Computed values

Task: estimate the HSE06 result for interstitial O near the Al2SiO5/GaN(0001) interface (0.4 Å into the amorphous Al2SiO5 from interface 2, the N face, (000-1), of GaN against Al2SiO5, bonded to 1 H + 1 N at charge 0, bonded to 2 Al at charge -2) (remark: one site in one model; a metastable level; includes a wider rearrangement of the stack; the defect moves or rebonds away from this site; this method missed its lab check; includes rebonding).
Answer: ε_vert(-1→-2) − E_VBM(GaN) 2.20 eV, Franck-Condon relaxation energy in charge state -2 after the vertical transition from -1 1.66 eV and ΔQ between the relaxed geometries of charge states -1 and -2 4.9 amu^½ Å

Task: estimate the HSE06 result for an N vacancy near the interface of Si3N4 on the polar faces of GaN (0.8 Å into the GaN from interface 2, the N face, (000-1), of GaN against Si3N4, at a site bonded to 3 Ga + 1 Si) (remark: one site in one model; one charge is only metastable; not converged with the cell's size; this method missed its lab check; includes rebonding).
Answer: ε_vert(-2→-3) − E_VBM(GaN) 4.03 eV, Franck-Condon relaxation energy in charge state -3 after the vertical transition from -2 0.70 eV, ε_vert(-3→-2) − E_VBM(GaN) 2.58 eV, Franck-Condon relaxation energy in charge state -2 after the vertical transition from -3 0.75 eV and ΔQ between the relaxed geometries of charge states -2 and -3 3.9 amu^½ Å

Q: What does HSE06 give for interstitial O near the Al2O3/GaN(0001) interface (2.9 Å into amorphous Al2O3 from interface 2 (N face, (000-1), of GaN against Al2O3), bonded to 2 Al + 1 O at charge 0 and to 4 Al at charge -2) (remark: one site in one model; a metastable level; its depth differs with its charge; this method missed its lab check; includes rebonding)?
A: The ε_vert(-1→-2) − E_VBM(GaN) is 3.12 eV, the Franck-Condon relaxation energy in charge state -2 after the vertical transition from -1 is 2.36 eV and the ΔQ between the relaxed geometries of charge states -1 and -2 is 7.0 amu^½ Å.

Q: What does HSE06 give for near-interface N vacancy in SiO2/GaN(1-100) (4.4 Å from interface 1 on the GaN side, site with 4 Ga neighbors) (remark: one site in one model; a metastable level; this method missed its lab check)?
A: The ε_vert(+3→+2) − E_VBM(GaN) is 1.37 eV, the Franck-Condon relaxation energy in charge state +2 after the vertical transition from +3 is 0.94 eV, the ε_vert(+2→+3) − E_VBM(GaN) is -0.41 eV, the Franck-Condon relaxation energy in charge state +3 after the vertical transition from +2 is 0.84 eV and the ΔQ between the relaxed geometries of charge states +3 and +2 is 4.1 amu^½ Å.

Task: estimate the HSE06 result for Ga vacancy (V_Ga) near the heterojunction of pseudomorphic Al0.25Ga0.75N with GaN(0001) (4.2 Å into GaN from interface 2, N-face GaN (000-1) / Al0.25Ga0.75N, 4-fold N coordination) (remark: one site in one model; this method missed its lab check).
Answer: ε_vert(-1→-2) − E_VBM(GaN) 2.42 eV, Franck-Condon relaxation energy in charge state -2 after the vertical transition from -1 0.60 eV, ε_vert(-2→-1) − E_VBM(GaN) 1.28 eV, Franck-Condon relaxation energy in charge state -1 after the vertical transition from -2 0.54 eV and ΔQ between the relaxed geometries of charge states -1 and -2 1.8 amu^½ Å